Calculations on the (110) surface of chalcopyrite LiInTe2 [I-42d] with RPBE yield a ΔE_ads of undissociated CO₂ at the RPBE level of -0.16 eV.
Calculations on the (100) surface of FeCo6Zn3 [P21/m] with RPBE yield a ΔE_ads of undissociated CO₂ at the RPBE level of -0.78 eV.
With RPBE, we obtain for Al₂Zn₂Sm(112) [I4/mmm, tetragonal] a ΔE_ads of undissociated CO₂ at the RPBE level of -0.16 eV.
Calculations on the (14-50) surface of Sc3Pd4 [R-3] with RPBE yield a ΔE_ads of undissociated CO₂ at the RPBE level of -1.63 eV.
Calculations on the (10-1) surface of Sm2GaGe [P21/m] with RPBE yield a ΔE_ads of undissociated CO₂ at the RPBE level of -1.62 eV.
With RPBE, we obtain for Ga₂Ti(116) [I4₁/amd, tetragonal] a ΔE_ads of undissociated CO₂ at the RPBE level of -1.05 eV.
With RPBE, we obtain for SnTi₅(010) [Cmmm, orthorhombic] a ΔE_ads of undissociated CO₂ at the RPBE level of -2.86 eV.
With RPBE, we obtain for A15 SnZr₃(100) a ΔE_ads of undissociated CO₂ at the RPBE level of -2.23 eV.
Calculations on the (011) surface of MnP-type IrSi [Pnma] with RPBE yield a ΔE_ads of undissociated CO₂ at the RPBE level of -0.29 eV.
With RPBE, we obtain for Bi₄In₄Ba₃(121) [Immm, orthorhombic] a ΔE_ads of undissociated CO₂ at the RPBE level of -0.22 eV.
Calculations on the (112) surface of KPdSn3 [I4mm] with RPBE yield a ΔE_ads of undissociated CO₂ at the RPBE level of -0.10 eV.